Q: What does PBE give for ScAuGe in P63mc (remark: doubtful)?
A: The average DOS within approximately ±0.2 eV of the Fermi level is 0.186 states/eV per atom.

Q: What does r2SCAN give for a 2D sheet of ZrS2 (+4% uniaxial strain along the shortest lattice vector)?
A: The electron affinity χ is 5.17 eV.

Task: estimate the PBEsol result for MgZnO2 in R-3m ((0001) biaxial strain, ε = -3%).
Answer: volume 9.1 Å³ per atom

Task: estimate the PET-MAD-S 1.6 (machine-learned potential) result for CsRbGe2I6 in Pm (remark: without LO-TO splitting).
Answer: highest phonon wavenumber at q = 0 (without LO–TO splitting) 182 1/cm

Task: estimate the HSEsol result for NdOI in P4/nmm (8 GPa).
Answer: magnetic moment per atom 1.00 μB/atom

Q: What does PBEsol give for PbRu2SnO6 in P4/mmm (2 GPa)?
A: The average DOS within approximately ±0.2 eV of the Fermi level is 0.987 states/eV per atom.

Task: estimate the PBEsol result for Sc2InN3 in Immm ((001) biaxial strain, ε = +1.2%).
Answer: static dielectric constant κ 48.7

Q: What does PBE give for HfSi2C3 in P6_3mc?
A: The volume is 12.3 Å³ per atom.

Q: What does GW (G0W0@PBE) give for galena (PbS)?
A: The theoretical band gap is 0.77 eV.
Experiment gives it a band gap of 0.4 eV (298 K).

Q: What does PBEsol give for NaAsF6 in Fm-3m (in the NaSbF6 lattice)?
A: The ν (Hill average) is 0.256, the polycrystalline P-wave velocity is 2.625 km/s, the speed of sound (shear waves, polycrystal) is 1.504 km/s and the Debye temperature derived from elastic moduli is 187.3 K.

Q: What does PBE give for ZrTaN2 in P-6m2?
A: The ρ is 9.355 g/cc, the average distance from each atom to its closest neighbor is 2.146 Å, the lattice parameter along the a axis is 3.717 Å, the length of lattice vector c is 4.453 Å and the mean distance d_avg of the 5 nearest atoms from the Ta site is 2.178 Å.

Task: estimate the PET-OMAD-S+D3(BJ) (machine-learned potential) result for Mo2SSe3 in Imm2 ((010) biaxial strain, ε = -1%).
Answer: volume 17.8 Å³ per atom

Q: What does MACE-MPA-0 (machine-learned potential) give for LuHf2TaO8 in I-4?
A: The frequency of the lowest Γ-point optical mode (negative values denote imaginary frequencies) is 83.63 1/cm.

Q: What does PBE+D3(BJ) give for AuInBr4 in P3m1?
A: The volume is 27.9 Å³ per atom.

Q: What does LDA+U give for Cd3Cu2MgO6 in P4mm?
A: The volume is 12.7 Å³ per atom.

Q: What does PBE give for K2PdF4 in I4/mmm ((001) biaxial strain, ε = -3%)?
A: The strain component in the direction normal to (001) is 2.630 %.